DFT results

We ran r2SCAN-L on Ca1 Sb2 Ti1 (No. 166) and found that its density of states within about 0.4 eV of the Fermi level is 0.456 states/eV per atom. When In3 Ni4 Sn3 (No. 13) (periodic 2/2 multilayer) is calculated with BLYP, the density of states within about 0.4 eV of the Fermi level is 0.417 states/eV per atom. When laitakarite (Bi₄Se₂S) is calculated with HSE06+D3(BJ), the density of states within about 0.4 eV of the Fermi level is 0.104 states/eV per atom. When half-Heusler YbPdSb is calculated with PBEsol, the density of states within about 0.4 eV of the Fermi level is 5.486 states/eV per atom, the shear modulus (Hill average) is 35.53 GPa, the Young's modulus (Hill average) is 93.65 GPa, the elastic constant C11 is 135.0 GPa, the elastic constant C12 is 60.98 GPa and the elastic constant C44 is 34.58 GPa.